Calculated properties

Crystal & Symmetry & Functional & Result \\
\hline
BePtBr6 & Ibam & DFT-HSE06 & calculated smallest direct gap 2.15 eV; calculated E$_{gap}$ with SO coupling 2.03 eV \\
Pd$_8$Au$_7$In$_3$ & Cmmm & r²SCAN+rVV10 & formation energy per atom -0.34 eV/atom \\